First-principles data

Crystal; Symmetry; Case; Method; Remark; CBO with respect to rutile TiO2 (HSE06, lowest-energy surface) [eV]
Rb3RhIrI9(10-10); P-6m2; against: TiO2; band alignment (HSE06, as a correction to r2SCAN+rVV10); about 0.5 eV less on a face of like energy; 1.01